{"compound": "a shorted capacitor of wurtzite GaN (0001) between N-ended TaN(111) electrodes", "system": "8 cation planes thick, rock-salt TaN strained to fit the film, abrupt single-domain model, planes counted from the interface that the polarization points away from", "method": "r2SCAN+rVV10", "remark": "not checked against measurements; an electrode reconstructed", "mean cation Bader charge in cation plane 1 [e]": 1.59, "mean cation Bader charge in cation plane 2 [e]": 1.61, "mean cation Bader charge in cation plane 3 [e]": 1.62, "mean cation Bader charge in cation plane 4 [e]": 1.62, "mean cation Bader charge in cation plane 5 [e]": 1.62, "mean cation Bader charge in cation plane 6 [e]": 1.62}
{"compound": "shorted FeCAP made of (111)-oriented Pca21 Hf0.5Zr0.5O2 and Ru(0001) electrodes", "system": "6 cation planes thick, ordered alloy, hcp Ru strained to fit the film, abrupt single-domain model, polarization counted from cubic fluorite, polarized from bottom to top, with one added O atom just under cation plane 2 from the bottom (by its place in the cubic fluorite), one per 45 Å², neutral cell, planes counted from the interface that the polarization points away from", "method": "r2SCAN+rVV10", "remark": "not checked against measurements; the defect is spread over several sites", "mean cation Bader charge in cation plane 1 [e]": 2.61, "mean cation Bader charge in cation plane 2 [e]": 2.67, "mean cation Bader charge in cation plane 3 [e]": 2.67, "mean cation Bader charge in cation plane 4 [e]": 2.67, "mean cation Bader charge in cation plane 5 [e]": 2.67, "mean cation Bader charge in cation plane 6 [e]": 2.53}